optB88-vdW//r²SCAN+rVV10 run on TiN(111) whose next N layer is entirely O, with one O in three carrying H, and with the surface product of O-H* + MoOF4 → O-MoOF3* + HF, reaction MoOF3* + H2 → MoHOF2* + HF, in-plane cell area 0.93 nm² (remark: not checked against measurements; the reference surface relaxed to a lower form) finished: transition-state energy (relative to the separated reactants) = 1.21 eV, reaction energy (from the separated reactants to the adsorbed products) = 0.91 eV, reaction energy (from the separated reactants to the separated products) = 1.17 eV, desorption energy of the gaseous product = 0.26 eV